{"compound": "amorphous HfO2 surface with an OH density of 6.7 nm⁻²", "system": "methoxo(methyl)bis(methylcyclopentadienyl)hafnium adsorbed on a full inhibitor layer of acetylacetone (enol) (bound by Hacac + OH* → C5H7O2* + H2O; 3.3 per nm²), less one molecule per cell,, 1.19 nm² cell", "method": "rev-vdW-DF2//r2SCAN+rVV10", "remark": "not checked against measurements; one patch of a glass that a learned potential made", "molecular adsorption energy (negative if bound) [eV]": -0.75}
{"compound": "third transition state in the aqueous cleavage of the Si-N bond of Si(OPO(OH)2)(OH)2-NHSiH3 (a cluster model of nitride in phosphoric acid) by water (helped by H3PO4)", "system": "3 further explicit waters, etchant at 1 mol/L, associative path; at this point: Si-N breaks", "method": "B3LYP-D4/C-PCM", "Si-N distance (bond to the leaving group) [Å]": 2.557, "magnitude of the imaginary frequency [cm-1]": 149}
{"compound": "amorphous Ga-Zn oxide (Ga:Zn = 1:2)", "system": "O atom (neighbours Zn at 1.95 Å (which has 4 O), Zn at 1.96 Å (3 O), Zn at 1.97 Å (4 O), Zn at 2.00 Å (4 O); 3.31 Å from the defect) at an O vacancy (charge +1; the missing O was bonded to 4 Zn; nearest metals Zn at 1.7 Å, Zn at 2.1 Å, Zn at 2.1 Å, Zn at 2.6 Å and Zn at 3.2 Å)", "method": "LAK on r2SCAN geometries", "remark": "a learned potential made the glass; this form is never the stable one in HSE06", "net s spin on the atom (in its PAW sphere) [electrons]": 0.005, "net p spin on the atom (in its PAW sphere) [electrons]": 0.037}
{"compound": "gas-phase reaction SeHMe → SeMe + H", "method": "ωB97M(2)//PBE0-D3(BJ)", "bond dissociation enthalpy at 298 K [kJ/mol]": 315.5}
{"compound": "third transition state of the Si-O bond rupture mechanism in the wet etching of SiO2 by aqueous HF2⁻ (cluster model SiF3-OSi(OSiH3)3)", "system": "3 further explicit waters, etchant at 1 mol/L, associative path; at this point: H transfer", "method": "B3LYP-D4/C-PCM", "Si-O distance (bond to the leaving group) [Å]": 1.855, "magnitude of the imaginary frequency [cm-1]": 480}
{"compound": "C15 HfNi2", "system": "r2SCAN structure", "method": "hybrid DFT (HSE06)", "mean Fermi velocity [×10⁵ m/s]": 4.51}
{"compound": "clean Cu(111)", "system": "O atom (bonded to H and C) of intact adsorbed EtCOOH, coverage 1.14 per nm²", "method": "PBEsol ΔSCF on r2SCAN+rVV10 geometries", "remark": "not checked against measurements", "core-level O 1s binding-energy shift (relative to O bonded to H and C in gaseous EtCOOH, after adding the adsorbate-free surface's work function) [eV]": -1.64}
{"compound": "gaseous CuHF⁻", "system": "singlet, anion of: fluorohydridocopper", "method": "ωB97X-D3(BJ)", "Hirshfeld charge on the Cu atom [e]": -0.10, "Hirshfeld charge on the H atom [e]": -0.33, "Hirshfeld charge on the F atom [e]": -0.56}
{"compound": "gaseous Rh(hfac)(CO)", "system": "name: carbonyl(hexafluoroacetylacetonato)rhodium", "method": "ωB97M-V//ωB97X-D3(BJ)", "remark": "not checked against measurements", "vertical ionization energy [eV]": 8.61, "adiabatic ionization energy [eV]": 8.37, "vertical electron affinity [eV]": 1.74, "adiabatic electron affinity [eV]": 2.26, "anion vertical detachment energy [eV]": 2.85}
{"compound": "Pca2₁ Hf0.5Zr0.5O2 with 6.25% Ga on cation sites, compensated by vacancies on 1.56% of O sites", "system": "clamped to the polar phase's (001) plane at -1% biaxial strain, in its own lowest orientation, one quasi-random Hf15Zr15Ga2O63 cell", "method": "HSE06 on r2SCAN+rVV10 geometries", "remark": "not checked against measurements", "calculated band gap (counting any defect levels) [eV]": 5.21}
{"compound": "a-In–Ga–Zn–O with cation ratio In:Ga:Zn = 2:1:1", "system": "O atom (neighbours Zn at 2.00 Å (which has 3 O), In at 2.06 Å (5 O), In at 2.11 Å (5 O); 2.92 Å from the defect) at an O vacancy (charge 0; the missing O was bonded to 3 In and 1 Zn; nearest metals Zn at 1.8 Å, In at 1.9 Å, In at 2.1 Å, In at 2.2 Å and In at 3.6 Å)", "method": "LAK ΔSCF on r2SCAN geometries", "remark": "not checked against measurements; a learned potential made the glass; includes a lasting rearrangement of the glass", "core-level O 1s binding-energy shift (relative to its element's mean in the defect-free film) [eV]": -0.75}
{"compound": "gas-phase dissociative ionization e⁻ + disilazane → SiH3NHSiH2⁺ + H + 2 e⁻", "method": "ωB97M-V//ωB97X-D3(BJ)", "remark": "not checked against measurements", "thermochemical threshold energy at 0 K [eV]": 10.40}
{"compound": "the gas-phase reaction PtF → Pt + F", "method": "PBE0-D3(BJ)", "remark": "not checked against measurements; spin-orbit coupling is treated only roughly; a ground state's spin is unsure", "bond dissociation enthalpy at 298 K [kJ/mol]": 289.3, "reaction entropy at 298 K and 1 bar [J/(mol K)]": 103}
{"compound": "two-atom system of uncharged P and Ca in free space", "system": "lowest electronic state found, head-on collision, by centre-of-mass energy", "method": "scalar-relativistic MP2", "remark": "not checked against measurements", "distance of closest approach (at 1000 eV) [Å]": 0.441, "distance of closest approach (at 3000 eV) [Å]": 0.2825}
{"compound": "interstitial Ag in amorphous Ta50N32O18", "system": "relaxed from the largest voids, mean over sites", "method": "RPBE on r2SCAN geometries", "remark": "the same calculation in r2SCAN missed its lab check; a learned potential made the glass; other atoms move most in some hops; the glass settled further at some sites; single hops understate the barrier to diffusion", "barrier of the easiest single hop [eV]": 0.97, "solution energy at the easiest hop's saddle (against bulk Ag) [eV]": 3.19}
{"compound": "gas-phase reaction Al(C2H5)2(hfac) → Al(CF2C(O)CHC(CF3)O)(C2H5) + CH3CH2F", "system": "hfac: hexafluoroacetylacetonate", "method": "RPBE//PBE0-D3(BJ)", "remark": "not checked against measurements", "reaction enthalpy at 298 K [kJ/mol]": 72.9}
{"compound": "wurtzite GaN with 8.33% B on the cation sublattice", "system": "stress-free, one quasi-random Ga44B4N48 cell, single domain", "method": "r2SCAN+rVV10", "clamped-ion piezoelectric constant e33 [C/m²]": -0.87, "internal-strain part of the piezoelectric constant e33 [C/m²]": 1.46, "clamped-ion elastic constant C33 [GPa]": 489}
{"compound": "gas-phase reaction WF4 + NH3 → WF3(NH2) + HF", "method": "ωB97M-V//PBE0-D3(BJ)", "remark": "not checked against measurements", "reaction enthalpy at 298 K [kJ/mol]": 44.1, "Gibbs energy of reaction at 298 K and 1 bar [kJ/mol]": 44, "Gibbs energy of reaction at 500 K and 1 bar [kJ/mol]": 44, "Gibbs energy of reaction at 700 K and 1 bar [kJ/mol]": 44}
{"compound": "Si-doped, O-deficient polar orthorhombic Pca2_1 HfO2 with Si on 3.12% of cation sites and uncompensated vacancies on 1.56% of O sites", "system": "stress-free, one quasi-random Hf31SiO63 cell, single domain, axis 1 the long one and 3 along the polarization as counted from fluorite", "method": "r2SCAN+rVV10", "remark": "not checked against measurements", "elastic constant C11 [GPa]": 385, "elastic constant C22 [GPa]": 406, "elastic constant C33 [GPa]": 393, "elastic constant C23 [GPa]": 136, "elastic constant C13 [GPa]": 114, "elastic constant C12 [GPa]": 151}
{"compound": "V_O–2H complex near the interface of a-HfO2 on a-InGa3Zn2O8", "system": "1.4 Å into the amorphous InGa3Zn2O8 from interface 1", "method": "TASK", "remark": "one site in one model; a metastable level in HSE06; the glass itself may hold the carrier; the passivant doesn't stay bonded at the defect; includes a wider rearrangement of the stack; the same calculation in HSE06 missed its lab check", "transition level above valence band of amorphous InGa3Zn2O8 (+1/0) [eV]": 1.95}
{"compound": "amorphous SiO2 surface with an OH density of 4.1 nm⁻²", "system": "bis(cyclopentadienyl)dimethylhafnium adsorbed on a full inhibitor layer of butylphosphonic acid (bound by BuPO3H2 + OH* → PC4H10O3* + H2O; 3.4 per nm²), 1.45 nm² cell", "method": "r2SCAN+rVV10", "remark": "one patch of a glass that a learned potential made; the slab has a lower form", "shortest distance from the molecule's H to an inhibitor's O [Å]": 2.42, "height of the precursor's Hf above the undisturbed layer's top heavy atom [Å]": 0.5, "net Bader charge of the adsorbed molecule [e]": 0.02}
{"compound": "borophosphosilicate glass (BPSG) with 3 B and 2 P atoms per 14 Si atoms (Si28B6P4O75 cell)", "system": "reaction Si-O + H2O → Si-OH + H-O of one molecule with one Si-O bond, at one 1.65 Å bond picked for a low product, with the attacked Si bonded to 4 O, and the leaving O to 1 P and 1 Si at an angle of 137° to the bond", "method": "r2SCAN+rVV10", "remark": "barely checked against measurements; the glass is a bond-switching model; probably about 0.2 eV too low, to judge by coupled cluster on molecules", "transition-state energy (relative to the free gas and the empty glass) [eV]": 0.66, "activation barrier (from the molecule's lowest state beside the bond) [eV]": 0.73}
{"compound": "bixbyite In2O3", "space_group": "Ia-3", "system": "interstitial H, in the lowest form on its migration path", "method": "DFT-PBEsol", "remark": "not checked against measurements", "lowest principal value of the elastic dipole (positive if it expands the crystal) (charge +1, Fermi level at the valence band top) [eV]": 2.7, "middle principal value of the elastic dipole (positive if it expands the crystal) (charge +1, Fermi level at the valence band top) [eV]": 3.3, "highest principal value of the elastic dipole (positive if it expands the crystal) (charge +1, Fermi level at the valence band top) [eV]": 5.4}
{"compound": "amorphous-phase Ru50Ti50", "system": "without spin", "method": "RPBE on rescaled r2SCAN cells", "remark": "not checked against measurements; a learned potential made the glass", "density [g/cm³]": 7.88}